Calculated properties

At the harmonic transition-state theory on RPBE//rev-vdW-DF2 level, the reaction of 1,3-cyclohexadiene (chd*) to cyclo[CH2CHCHCHCHCH]* + H* on I-covered Mo(110) with 5.3 I per nm² (1.12 nm² cell, chd: 1,3-cyclohexadiene) (remark: the layer rearranges into a higher form than its reference, and a lower one may exist; may be too fast, as any rise to the separated fragments isn't counted; the reactant is unbound in this method, so this means little) shows a log10(kf/s⁻¹) at 200 °C of 12.4, a log10(kf/s⁻¹) at 300 °C of 12.6 and a log10(kf/s⁻¹) at 400 °C of 12.8.